r2SCAN+U run on monoclinic Mn2MoO6 (Cm, #8) finished: ρ_calc = 4.12 g/cm3, signed distance to the hull of all other phases (positive above) = 167 meV/atom
r²SCAN run on orthorhombic Ti3SiO (Cmcm, #63) finished: ρ_calc = 4.81 g/cm3, signed distance to the hull of all other phases (positive above) = -15 meV/atom, cohesive energy of the solid = 5.91 eV per atom, density of states at the Fermi energy = 0.38 per eV per atom
r2SCAN+rVV10 run on orthorhombic Cr2SnTe5 (Cmcm, #63) finished: ρ_calc = 6.68 g/cm3, signed distance to the hull of all other phases (positive above) = 75 meV/atom, cohesive energy of the solid = 3.22 eV per atom, density of states at the Fermi energy = 0.47 per eV per atom
r²SCAN run on tetragonal Ag2HfSiO5 (P4/nmm, #129) finished: ρ_calc = 6.89 g/cm3, signed distance to the hull of all other phases (positive above) = 125 meV/atom, cohesive energy of the solid = 5.67 eV per atom
r²SCAN run on monoclinic MoB2O6 (P2, #3) finished: ρ_calc = 3.17 g/cm3, cohesive energy of the solid = 6.19 eV per atom
r²SCAN run on tetragonal Ni4Pd4Te (I4/mmm, #139) finished: ρ_calc = 10.44 g/cm3, signed distance to the hull of all other phases (positive above) = 154 meV/atom, cohesive energy of the solid = 4.12 eV per atom, density of states at the Fermi energy = 0.80 per eV per atom
r2SCAN+rVV10 run on orthorhombic TaFeAs2 (Pnma, #62) finished: ρ_calc = 9.92 g/cm3, cohesive energy of the solid = 4.99 eV per atom, density of states at the Fermi energy = 0.374 per eV per atom
r2SCAN+rVV10 run on Mn2Sc2S5 (R3m) finished: ρ_calc = 3.16 g/cm3, cohesive energy of the solid = 5.13 eV per atom
r2SCAN+rVV10 run on monoclinic Rh5As4P (P2_1/c, #14) finished: ρ_calc = 8.81 g/cm3, signed distance to the hull of all other phases (positive above) = 205 meV/atom, cohesive energy of the solid = 4.93 eV per atom, density of states at the Fermi energy = 0.46 per eV per atom
r²SCAN run on monoclinic CuAlSn2 (P2_1, #4) finished: ρ_calc = 5.60 g/cm3, signed distance to the hull of all other phases (positive above) = 55 meV/atom, cohesive energy of the solid = 3.57 eV per atom, density of states at the Fermi energy = 0.12 per eV per atom
r²SCAN run on cubic CsFeSiO4 (F-43m, #216) finished: ρ_calc = 3.61 g/cm3, signed distance to the hull of all other phases (positive above) = 37 meV/atom, cohesive energy of the solid = 5.41 eV per atom
r2SCAN+rVV10 run on monoclinic MgAuInS2 (P2_1/m, #11) finished: ρ_calc = 6.32 g/cm3, signed distance to the hull of all other phases (positive above) = 73 meV/atom, cohesive energy of the solid = 3.80 eV per atom, density of states at the Fermi energy = 0.07 per eV per atom
r2SCAN+U run on monoclinic FeOsO4 (P2/c, #13) finished: ρ_calc = 8.16 g/cm3, signed distance to the hull of all other phases (positive above) = 18 meV/atom
r2SCAN+rVV10 run on monoclinic HfMoO5 (P2_1/c, #14), spin-unpolarized finished: ρ_calc = 6.89 g/cm3, cohesive energy of the solid = 6.63 eV per atom, density of states at the Fermi energy = 0.064 per eV per atom
r2SCAN+rVV10 run on wurtzite-kesterite Ag2ZnSiS4 finished: ρ_calc = 4.42 g/cm3, signed distance to the hull of all other phases (positive above) = -12 meV/atom, cohesive energy of the solid = 3.75 eV per atom [measured: density 4.366 g/cm³ (monoclinic, calculated from X-ray cell)]
r²SCAN run on cristobalite-type PON (I2_12_12_1, #24) finished: ρ_calc = 2.72 g/cm3, signed distance to the hull of all other phases (positive above) = -56 meV/atom, cohesive energy of the solid = 4.96 eV per atom